1. Mn2Pd4SiGe [Amm2], 1 + 1 superlattice: DFT-PBEsol average distance d$_{avg}$ from Si to the 11 nearest atoms 2.655 Å